BaCaAu2Zn2 [No. 164] was studied in DFT (r2SCAN), where its formation energy equals -0.6 eV/atom. Pt2Ge [No. 139] was studied in PET-MAD-S 1.6 (machine-learned potential), where its formation energy equals -0.4 eV/atom. Within PET-OMAD-S (machine-learned potential), Be3CdZn3Te7 [No. 160] is found to have a formation energy of -0.3 eV/atom. Within SevenNet-0 (machine-learned potential), WCo2Ni [I4/mmm] is found to have a formation energy of -0.1 eV/atom. Within mBEEF, beta-WB [Cmcm] is found to have a formation energy of -0.3 eV/atom. Experiment gives WB (α, tetragonal Bg α-MoB-type, I41/amd) a formation enthalpy of -63 kJ/mol (298 K). WRuAg2 [Cmcm] was studied in DFT (r2SCAN), where its formation energy equals 0.5 eV/atom. Within SCAN, CoCuAl2 [No. 225] is found to have a formation energy of -0.4 eV/atom. Within SCAN, RuCuAl [No. 129] (remark: doubtful: it includes the strain energy of another functional's geometry) is found to have a formation energy of -0.4 eV/atom. Within PET-OMAD-S (machine-learned potential), TiPt2Cu [No. 139] is found to have a formation energy of -0.8 eV/atom. ScInN2 [No. 160] was studied in MACE-MPA-0 (machine-learned potential), where its formation energy equals -0.8 eV/atom. Within PET-MAD-S 1.6 (machine-learned potential), Bi3Sb2S [No. 164] is found to have a formation energy of 0.0 eV/atom. Ti3Ru [No. 63] was studied in BEEF-vdW, where its formation energy equals -0.4 eV/atom.